Formula  Space group  Functional  Remark  Bulk modulus B_0 [GPa]
Pd₃Ru₃GeSi₂  #174  MACE-MPA-0 (machine-learned potential)  -  186
K-Sr compound K₃Sr  #221  DFT (r2SCAN)  -  5
InAl₂Sb₂As  #156  SevenNet-l3i5 (machine-learned potential)  -  50
CrH2  Fm-3m  DFT (r2SCAN)  not the ground state; doubtful  87